1. Sc2SeO5 (Aem2): HSE06+D3(BJ) heat of formation -2.6 eV per atom
2. C44H34N2S6 (P-1): rVV10 volume per atom 10 Å³/atom